crystal	symmetry	theory	density ρ [g cm⁻³]	energy above the lowest-energy combination of other phases [meV/atom]	atomization energy per atom [eV per atom]	total density of states (TDOS) at E_F [per eV per atom]
Ca3Mn2NiSi3 (calcium manganese nickel silicide)	P4/nmm, No. 129	r2SCAN meta-GGA	3.46	10	4.02	0.34